SevenNet-l3i5 (machine-learned potential) run on BiAlB2O6 (space group C2), +3.38% shear strain between [100] and [010] (remark: doubtful: it relaxed to a cell whose proportions differ from the given one's by over 8%) finished: E_strained − E_unstrained = 1.732 meV atom⁻¹, stress in shear = 1.071 GPa
PBEsol run on TaNbRuCo3 (space group R3m) finished: near-Fermi-level density of states (DOS, window half-width ≈ 0.2 eV) = 1.473 states/eV per atom, spin polarisation in the vicinity of the Fermi level = -1.67 %, maximum local spin moment = 0.155 Bohr magnetons
rev-vdW-DF2 run on ZrTa2W8 (space group C2/m, #12) (remark: doubtful: it includes the strain energy of another functional's geometry) finished: formation energy from the elements = -0.02 eV per atom
r2SCAN run on Cd4Zn4Se7Te (space group P3m1), +2.25% shear strain between [11-20] and [0001] finished: E_strained − E_unstrained = 0.637 meV atom⁻¹, stress in shear = 0.343 GPa
BEEF-vdW run on Pd8SbP2 (space group C2/m, #12), -0.75% biaxial strain in the (100) plane finished: near-Fermi-level density of states (DOS, window half-width ≈ 0.4 eV) = 0.386 states/eV per atom
rev-vdW-DF2 run on VClBr3 (space group Pmn21, #31), at 1.5 GPa finished: near-Fermi-level density of states (DOS, window half-width ≈ 0.2 eV) = 0.891 states/eV per atom, spin polarisation in the vicinity of the Fermi level = 100 %, maximum local spin moment = 1.005 Bohr magnetons
r2SCAN run on TaTiAl10 (space group R-3, #148), -1.5% biaxial strain in the (11-20) plane, other dimensions held finished: near-Fermi-level density of states (DOS, window half-width ≈ 0.4 eV) = 0.412 states/eV per atom, E_strained − E_unstrained = 6.756 meV atom⁻¹, mean in-plane stress σ_∥ (positive = tensile) = -4.638 GPa
GFN1-xTB (tight binding) run on TiSSe (space group I212121), -1% uniaxial strain along [010] (remark: doubtful: it relaxed to a cell whose proportions differ from the given one's by over 8%) finished: conduction-band effective mass = 2.87 m₀